{"compound": "La₂SrSe₄", "space_group": "No. 122", "system": "temperature: 600, carriers: electrons, doping: 19", "method": "strained cells' stresses (r2SCAN+rVV10)", "longitudinal modulus M passed to AMSET [GPa]": 106}
{"compound": "VTi₅C₅", "space_group": "No. 12", "method": "linear response in r2SCAN", "electron-phonon coupling strength": 0.37}